## dissociative electron ionisation of isolated C(OH) (products: C, OH⁺, 2 e⁻)
r2SCAN-D4//ωB97X-D3(BJ) results
remark: not checked against measurements
minimum energy thermochemically required for the reaction at 0 K: 18.55 eV

## diamond cubic Si (space group Fd-3m), Mn on Si's site, charge -1, spin 2, about Cs symmetry, nucleus: Si with 3 Si at 2.32 to 2.36 Å and 1 Mn at 2.43 Å, 2.43 Å from the atom with the most spin, mean of 2 alike
HSE results
remark: may be spin-contaminated; the isotropic part lacks core polarization
isotropic HFCC of ²⁹Si: 25.7 MHz
axial component b of the ²⁹Si hyperfine tensor (A∥ = a + 2b): 1.79 MHz

## amorphous 5:1:6 indium-gallium-zinc oxide, O atom (bonded to 2 In and 2 Zn at 1.90 to 2.25 Å), defect-free, quenched sample 4
r2SCAN with semicore states results
remark: such values missed their lab check; a learned potential made the glass
¹⁷O quadrupole coupling C_Q (eQV_zz/h): -2.56 MHz

## free pair of neutral copper and tin atoms, lowest electronic state found, classical scattering by the repulsive part of the potential, by centre-of-mass energy
scalar-relativistic r2SCAN results
remark: not checked against measurements
MTCS at 100 eV: 4.34 Å²
MTCS at 300 eV: 2.81 Å²
MTCS at 1000 eV: 1.52 Å²
MTCS at 3000 eV: 0.810 Å²

## bixbyite In2O3 (space group Ia-3), Mg on In's site next to a vacancy of In, charge -1, spin 1/2, on the In site with 6 O at a mean 2.18 Å and the In site with 6 O at a mean 2.19 Å, about C1 symmetry
r2SCAN on HSE06 geometries results
summed spin population Σρ(In): -0.01 electrons
summed spin population Σρ(Mg): 0.00 electrons
summed spin population Σρ(O): 1.01 electrons

## gas-phase dissociative ionization e⁻ + SiH3(hmds) → SiH2(hmds)⁺ + H + 2 e⁻, hmds: bis(trimethylsilyl)amido
B2GP-PLYP-D3(BJ)//ωB97X-D3(BJ) results
remark: not checked against measurements
minimum energy thermochemically required for the reaction at 0 K: 9.72 eV

## benzotriazole adsorbed on bare Ru(0001), coverage 0.99 per nm², intact
vdW-DF2 results
shortest bond length between an N atom of the adsorbate and an Ru atom of the surface: 2.20 angstrom

## F_1 on monolayer WSe₂
GGA-PBEsol results
remark: the same calculation in r2SCAN+rVV10 missed its lab check on barriers
E_d (hopping, easiest direction): 0.092 eV

## SiO₂ film on the Si(111) substrate, Si atom (bonded to 1 H at 1.61 Å and 3 Si at 2.35 to 2.37 Å; bonded to the added H; 1.5 Å into the Si from the interface) at interstitial H (charge +1; 0.7 Å into the Si from the interface) in a stack
HSE06 ΔSCF results
remark: atoms' shifts narrowly missed their lab check; one small model of the interface; the frozen core made Si's shifts 12% too large in test molecules
Si 2p BE shift vs. the same atom without the defect: 1.18 eV

## hydroxylated m-HfO₂(-111) surface (OH coverage: 2.3 nm⁻² terminal, 2.3 nm⁻² bridging), band of the antisymmetric C-H stretch of CH3 bonded to Si (6 modes per cell) at the reacting site after the step O-H* + SiMe3Cl → O-SiMe3* + HCl, 1.3 nm² cell
GGA-PBEsol results
remark: not checked against measurements; the product may have lower forms; rough, from few k-points
IR intensity per cell summed over both in-plane directions: 25 km/mol

## the reaction COH* → OH* + C* on Co/Si-terminated CoSi2(110)
harmonic transition-state theory on r2SCAN+rVV10//rev-vdW-DF2 results
remark: the same calculation in rev-vdW-DF2 missed its lab check on barriers; the surface itself rearranges
log10 k_f(200 °C) in s⁻¹: -1.0
log10 k_f(300 °C) in s⁻¹: 1.4
log10 k_f(400 °C) in s⁻¹: 3.0
lg(k_rev/s⁻¹) at 300 °C, site-normalised, unit coverages: -7.0

## hydroxyl-terminated monoclinic-phase ZrO₂(-111) carrying 4.5 bridging OH groups per nm², after 1.5 OH groups per nm² were each replaced by one Br, reaction OH(surface) + HBr(g) → Br(surface) + H2O(g), 1.33 nm² cell
rev-vdW-DF2//r2SCAN+rVV10 results
remark: not checked against measurements
mean reaction energy between zero coverage and this coverage: -0.64 eV
mean ΔE_rxn from 0.8 nm⁻² up to this coverage: -0.61 eV

## nickel monoaluminide (space group Pm-3m, #221), self-supporting film (orientation (100), thickness 0.43 nm), 3 atomic layers, both faces Al-terminated, 300 K, current along [010]
PBEsol on rescaled r2SCAN geometries results
remark: not checked against measurements
Sharvin conductance per unit width: 8.31 G₀/nm
Sharvin conductance per unit cross section G_Sh/A: 1.50 ×10¹⁵ S/m²
area-normalized ballistic conductance relative to bulk: 1.51
(σ/τ)/(σ/τ)_bulk at equal constant τ: 1.46

## wurtzite ZnO doped with Li on 8.33% of cation sites and charge-compensated by vacancies on 4.17% of the O sites, stress-free, one quasi-random Zn44Li4O46 cell
GGA-PBEsol results
remark: not checked against measurements
squared thickness-mode coupling factor k_t²: 8.3 %

## pristine m-WO₃(001), ordered monolayer of the carboxylic acid C7H6O2 (R-COOH → RCOO* + H*, R = phenyl, H* on a surface anion)
optB88-vdW on rev-vdW-DF2 geometries results
remark: this kind of calculation missed its lab check; at one density or more, protons moved, so the layer isn't quite the equation's product
energetically most favourable coverage on a per-molecule basis, of 1.84 and 3.69: 3.69 molecules/nm²

## gas-phase dissociative ionization e⁻ + Ga(C5Me5)Me → GaMe⁺ + C5Me5 + 2 e⁻
PBE0-D3(BJ)//ωB97X-D3(BJ) results
remark: not checked against measurements
minimum energy thermochemically required for the reaction at 0 K: 8.82 eV